DFT results

formula, system, functional, remark, result
amorphous HfO2 with 6.7 OH per nm², "H2O adsorbed on a full inhibitor layer of aniline (bound by aniline + OH* → C6H6N* + H2O; 4.2 per nm²), 1.19 nm² cell", transition-state theory on optB88-vdW//r2SCAN+rVV10, r2SCAN+rVV10 missed its lab check on layers' densities and losses; one patch of a glass that a learned potential made, Arrhenius activation energy of molecular desorption at 250 °C 0.84 eV; log10 of the molecular desorption rate constant in s⁻¹ at 150 °C 6.2; log10 of the molecular desorption rate constant in s⁻¹ at 250 °C 8.1; log10 of the molecular desorption rate constant in s⁻¹ at 350 °C 9.4; log10 of the molecular desorption rate constant in s⁻¹ at 450 °C 10.3
bare TiN(100) slab, "RuO4 adsorbed on a full inhibitor layer of butyltrihydroxysilane (bound by Si(nBu)(OH)3 → SiC4H11O3* + ½ H2; 5.6 per nm²), 1.78 nm² surface unit cell", transition-state theory on r2SCAN+rVV10, not checked against measurements; with estimated vibrations, Arrhenius activation energy of molecular desorption at 250 °C 0.52 eV; log10 of the frequency factor for molecular desorption in s⁻¹ at 250 °C 15.4; log10 of the molecular desorption rate constant in s⁻¹ at 150 °C 9.2; log10 of the molecular desorption rate constant in s⁻¹ at 250 °C 10.4; log10 of the molecular desorption rate constant in s⁻¹ at 350 °C 11.2